Simulation summary

Task: estimate the PBE0-D3(BJ)//ωB97X-D3(BJ) result for electron-impact ion-pair formation from gas-phase CoBr(CO)3 producing CoBr(CO)2⁻ and CO⁺ (remark: not checked against measurements; a ground state's spin is unsure).
Answer: reaction threshold energy from thermochemistry at 0 K 13.18 eV

Task: estimate the LAK on r2SCAN geometries result for a Zn atom (neighbours O at 1.98, 2.00, 2.01, 2.08 and 2.47 Å; H at 1.70 Å; nearest metal Zn at 2.89 Å; 1.7 Å from the defect) at interstitial H (charge 0; as H on metal; nearest metals Zn at 1.7 Å, In at 2.1 Å, In at 2.4 Å, In at 3.0 Å and In at 3.3 Å) in amorphous In-Zn-O with In:Zn = 1:1 (remark: a learned potential made the glass; the structure isn't a minimum in HSE06; the isotropic part lacks core polarization; this form is never the stable one in HSE06).
Answer: ⁶⁷Zn isotropic hf coupling -63.0 MHz, smallest-magnitude ⁶⁷Zn A-tensor principal component -48.1 MHz, zinc-67 principal hyperfine parameter A of intermediate magnitude -54.4 MHz and largest-magnitude principal component of the zinc-67 hyperfine interaction -86.6 MHz

Task: estimate the CCSD(T)//ωB97X-D3(BJ) result for the gas-phase DI channel e⁻ + CHF2I → 2e⁻ + CHFI⁺ + F.
Answer: reaction threshold energy from thermochemistry at 0 K 13.00 eV

Task: estimate the ωB97X-D3(BJ) result for the gas-phase reaction NH3 + SiH(OSiH3)3 → H2 + Si(NH2)(OSiH3)3 (second reactant: a molecular model of a hydride; surface modeled: silica).
Answer: H-H distance (new bond in the first product) 0.76 Å, H-H Mayer bond order (new bond in the first product) 1.00, Si-N bond length in the second product (bond formed by the reaction) 1.70 Å, BO_Mayer(Si–N) of the new bond in product 2 1.31 and Si Hirshfeld charge (reaction site, product 2) 0.58 e

Task: estimate the rev-vdW-DF2//r2SCAN+rVV10 result for the etch step F2(g) → F (on a further Ge) + F (on a further Si), with the surface's Si-Ge and Ge-F parted (the first reaction of F2 near the Si-Si back bond of (*Si)SiF3; once the site has reacted with 2 F2) on Si0.5Ge0.5(100)-(2×1), with one F on each dimer atom (at a site where one Si atom starts bonded to Si at 2.34, Si at 2.36, Si at 2.38, Ge at 2.40 Å, 1.22 nm² cell) (remark: r2SCAN+rVV10 missed its lab check on barriers; another bond may react more easily; one random arrangement of the alloy; the saddle may be that of another motion).
Answer: activation energy from the adsorbed state 0.06 eV, transition-state energy relative to the separated reactants -0.08 eV, energy barrier for the back reaction 5.65 eV and overall activation energy, taken as the largest climb from any state to a later one 0.06 eV

Task: estimate the r2SCAN result for tetragonal (P42/nmc) Hf0.5Zr0.5O2 with S on 3.12% of the anion sites (fully relaxed, single Hf16Zr16O62S2 SQS) (remark: the same calculation in r2SCAN+rVV10 missed its lab check; the tetragonal cell is distorted, and is tetragonal only on average).
Answer: energy referenced to the polar Pca21 structure 46.3 meV per formula unit

Q: What does r2SCAN give for an O atom (bonded to 2 In, 1 Ga and 1 Zn; 3.87 Å from the defect) at an O vacancy (charge +2; the missing O was bonded to 1 In, 1 Ga and 2 Zn; nearest metals Zn at 2.2 Å, In at 2.5 Å, Ga at 2.7 Å, Zn at 3.0 Å and In at 3.5 Å) in amorphous InGaZnO4 (cooled at 3 K/ps) (remark: not checked against measurements; a learned potential made the glass; includes a lasting rearrangement of the glass; without the cell's charged background, about 0.2 eV higher per unit of positive charge; with the core hole its sign may differ)?
A: The initial-state O 1s core-level binding energy shift relative to the O average in the defect-free film is 0.40 eV and the change in the atom's initial-state O 1s binding energy on introducing the defect is 0.09 eV.

Q: What does r2SCAN + Boltzmann transport with electron-phonon scattering give for MnP-type NiSi (space group Pnma) (axes b < a < c) (remark: this method missed its lab check on Hall coefficients for a constant mean free path)?
A: The initial slope dρ_H/dB of the ordinary Hall resistivity for B ∥ a at 295 K (negative if electron-like) is 0.252 ×10⁻¹⁰ m³/C, the ordinary Hall effect (OHE) coefficient in a weak b-axis magnetic field at 295 K (negative for electrons) is -3.34 ×10⁻¹⁰ m³/C, the ordinary weak-field Hall coefficient at 295 K with the field along the c axis (negative for electron-like carriers) is 0.271 ×10⁻¹⁰ m³/C, the direction-averaged ordinary low-field Hall coefficient RH at 295 K (negative for electrons) is -0.938 ×10⁻¹⁰ m³/C and the phonon-limited μH at 295 K (from directional averages) is 10 cm² V⁻¹ s⁻¹.

Q: What does PBE0-D3(BJ)//ωB97X-D3(BJ) give for gaseous Mn(allyl)2 (name: bis(allyl)manganese) (remark: not checked against measurements; a ground state's spin is unsure)?
A: The ionization energy without geometry relaxation is 6.25 eV, the first adiabatic ionization energy (cation relaxes to a rearranged structure) is 5.86 eV, the AEA is 0.56 eV and the negative-ion vertical detachment energy is 0.83 eV.

Task: estimate the PBEsol result for solute hydrogen at the asymmetric (10 -6 -4 1)/(8 -6 -2 -9) interface between two hcp ruthenium grains misoriented by 70° (lowest-energy configuration found, 3.97 solute atoms/nm²) (remark: not checked against measurements).
Answer: average segregation energy per solute atom, referenced to the solute's most stable site in bulk Ru (negative = bound) -0.36 eV

Task: estimate the HSE06 ΔSCF on r2SCAN+rVV10 geometries result for a surface O atom (bonded to 3 Hf; 2.7 Å below the surface's top heavy atom; one of 12 alike) of HfO2 (amorphous, 6.7 surface F per nm²) (remark: its lab check passed, but had no case like this; one small patch, and a learned potential made the glass; the surface is metastable, as it has a lower form).
Answer: O 1s core-electron binding energy (CEBE) relative to vacuum after calibration to a single measured line 535.74 eV and XPS chemical shift of O 1s from the substrate component 0.12 eV

Task: estimate the ωB97M-V//ωB97X-D3(BJ) result for the gas-phase dissociation ZnMe(OAc)⁺ → Zn(OAc) + CH3⁺ (remark: not checked against measurements).
Answer: ΔE of dissociation at 0 K 3.30 eV

Q: What does HSE06 on r2SCAN geometries give for an O atom (bonded to 1 In and 3 Zn; 2.86 Å from the defect) at an O vacancy (charge 0; the missing O was bonded to 1 In and 3 Zn; nearest metals In at 1.3 Å, Zn at 1.7 Å, Zn at 2.4 Å, Zn at 2.6 Å and Zn at 3.5 Å) in amorphous In-Zn oxide (In:Zn = 1:2) (remark: such values missed their lab check; a learned potential made the glass)?
A: The C_Q(¹⁷O) is 2.41 MHz.

Task: estimate the r2SCAN result for a Zn_Hf center in ordered Hf0.5Zr0.5O2 (space group No. 7) (polar orthorhombic phase, Hf and Zr in alternate (001) planes, charge -2, atom: O with 2 Zr at 2.07 to 2.20 Å, 1 Hf at 2.13 Å and 1 Zn at 2.42 Å, 2.4 Å from the defect).
Answer: ground-state partial charge on oxygen from Bader analysis -1.33 e and Bader charge difference Δq of O (defective minus pristine crystal) 0.02 e

Task: estimate the r2SCAN+rVV10//rev-vdW-DF2 result for the reaction CCHCH(C)O* → CCHCHC* + O* on Ir(211) (remark: not checked against measurements).
Answer: reaction energy at infinite separation of the adsorbed species -1.00 eV

Q: What does r2SCAN-D4//ωB97X-D3(BJ) give for the gas-phase dissociation i-C3F7OCH3 → (CF3)2CFOCH2 + H (parent molecule: heptafluoroisopropyl methyl ether) (remark: not checked against measurements)?
A: The BDE at 0 K is 4.03 eV.

Task: estimate the r2SCAN result for an Ir_Al center in 2H-AlN (most favourable atomic arrangement for each defect charge) (remark: not checked against measurements).
Answer: minimum principal component of the elastic dipole tensor for q = 0 (positive = expansive) 1.4 eV, second-largest principal component of the elastic dipole tensor for charge state 0 (positive if the defect expands the lattice) 11.2 eV and largest eigenvalue of the defect force-dipole tensor at charge 0 (positive when the defect expands the lattice) 11.2 eV

Task: estimate the ωB97M-V//ωB97X-D3(BJ) result for gaseous MoCl3I⁻ (anion of: trichloroiodomolybdenum).
Answer: spin multiplicity of the lowest electronic state 4

Q: What does ωB97M-V//r2SCAN+rVV10 give for the reaction Hf* + 4 F* + 4 Hhfac(g) → Hf vacancy + Hf(hfac)4(g) + 4 HF(g) at a top Hf atom (originally bonded to 6 F) on amorphous HfOF2 (1.39 nm² cell) (remark: r2SCAN+rVV10 missed its lab check on which materials etch; one site of one small amorphous model)?
A: The overall energy of reaction per atom etched is 2.09 eV.

Task: estimate the scalar-relativistic Hartree-Fock result for an isolated pair of neutral Rh and Ir atoms (lowest electronic state found, relative to the separate atoms) (remark: not checked against measurements; lacks spin-orbit coupling, which matters here).
Answer: interaction potential at an internuclear distance of 1.8 Å 6.725 eV, interaction potential at an internuclear distance of 2 Å 2.690 eV and interaction potential at an internuclear distance of 2.2 Å 1.039 eV

Q: What does HSE06 give for ZrO2 in the tetragonal P42/nmc structure with Zn replacing 6.25% of the cations, charge-balanced by vacancies on 3.12% of the O sites (fully relaxed, single Zr30Zn2O62 SQS) (remark: the same calculation in r2SCAN+rVV10 missed its lab check)?
A: The mean static dielectric constant at fixed strain is 41.1, the lowest eigenvalue of the clamped static dielectric tensor is 20.1, the middle eigenvalue of the static dielectric tensor at fixed strain is 45.9 and the maximum principal value of the clamped static dielectric tensor (constant strain) is 57.2.

Q: What does ωB97X-D3(BJ) give for gaseous Mo(NtBu)2(OH)⁻ (singlet, anion of: bis(tert-butylimido)(hydroxo)molybdenum)?
A: The ZPE correction is 7.219 eV.

Task: estimate the ωB97M-V without VV10//ωB97X-D3(BJ) result for gaseous Ru(EtCp)(dmpd) (name: (2,4-dimethylpentadienyl)(ethylcyclopentadienyl)ruthenium (DER)) (remark: not checked against measurements).
Answer: mean static electronic polarizability ⟨α⟩ 27.8 Å³

Q: What does r2SCAN give for NTi (space group No. 225) (under uniaxial compression along [100], all other stress components relaxed)?
A: The ε_trans (⊥ load, ⊥ [010]) at ε_axial = −12% is 2.8 %.

Task: estimate the RPBE result for Ag_Si at the (112)[1-10] symmetric tilt grain boundary in C11b MoSi2 (solute coverage of one atom per 0.82 nm²) (remark: not checked against measurements; a lower, rearranged form isn't counted).
Answer: Rice-Wang embrittlement energy per solute atom, signed negative for embrittlers and positive for cohesion enhancers, solute at its lowest-energy site on either fracture surface -1.08 eV

Task: estimate the HSE06 result for HfO2/Si(001) interface with a nearby oxygen vacancy (2.6 Å into amorphous HfO2 from interface 2, the lower (001) face of Si against HfO2, site bonded to 3 Hf) (remark: one site in one model; shallow levels aren't counted; a lower structure may be missing).
Answer: stable charge q for EV ≤ EF ≤ EC of Si 2 e

Q: What does r2SCAN-D4/SMD//B3LYP-D4 with no outer waters give for the aqueous conversion of [ZrCl(OH)2(H2O)3]⁺ (distorted octahedral, singlet) to [ZrCl(OH)2(H2O)5]⁺ (dodecahedral, singlet) (balanced with H2O(l)) (remark: not checked against measurements)?
A: The standard Gibbs energy change (ΔG°, 25 °C) is 25.4 kJ mol⁻¹.

Q: What does binary-encounter-Bethe (BEB) theory on Hartree-Fock orbitals with an ωB97M-V threshold give for gaseous C7F8 (name: octafluorotoluene) (remark: not checked against measurements)?
A: The total ionization cross section at an incident electron energy of 12 eV is 0.274 Å², the total ionization cross section at an incident electron energy of 15 eV is 0.840 Å², the total ionization cross section at an incident electron energy of 20 eV is 2.12 Å², the total ionization cross section at an incident electron energy of 30 eV is 6.66 Å², the total ionization cross section at an incident electron energy of 50 eV is 12.5 Å² and the total ionization cross section at an incident electron energy of 70 eV is 15.2 Å².

Q: What does ωB97M-V//r2SCAN+rVV10 give for SiMe3Cl adsorbed on bare rutile SnO2(110) (coverage 0.78 per nm², reacted: split into SiC3H9 (on O) and Cl (on Sn), 1 Si-Cl bond opened) (remark: not checked against measurements; depends on the slab's thickness; other products may be lower)?
A: The E_ads for reactive adsorption from the gas phase (negative if exothermic) is -2.88 eV.

Task: estimate the HSE06 result for Sn_In with added H near the a-HfO2/a-In2O3 interface (3.0 Å into the a-In2O3 from interface 1) (remark: one site in one model; the glass itself may hold the carrier; includes a wider rearrangement of the stack; this method missed its lab check).
Answer: trap energy ET − EV for the +4/+2 transition, with respect to the a-In2O3 valence band 1.14 eV

Q: What does DD-PBE0 on r2SCAN geometries give for lanthanum interstitial in amorphous SiO2 (q = +2 e, Fermi level in mid-gap, arithmetic mean over the global-minimum sites of the cells) (remark: not checked against measurements; a learned potential made the glass; charge or spin leaves the guest in some cells)?
A: The dissolution energy with respect to a free La atom is -5.56 eV.

Q: What does ωB97M-V/SMD//B3LYP-D4 give for the aqueous cleavage of the Ti-O bond of Ti(OH)2F-OTi(OH)3 (a cluster model of TiO2) by acid hydrolysis with H3O⁺ (3 further explicit waters, etchant at 1 mol/L, hydrolysis) (remark: this method missed its lab check; includes the metal's uptake of water; the metal may hold too few waters; forms with a further bridge, which can be much lower, were left out)?
A: The electronic energy of the reactant complex relative to the isolated reactants is -88.0 kJ mol⁻¹, the transition-state electronic energy for Ti–O bond cleavage relative to separated reactants is -43.6 kJ mol⁻¹ and the relative electronic energy of the product complex (separated reactants set to zero) is -47.7 kJ mol⁻¹.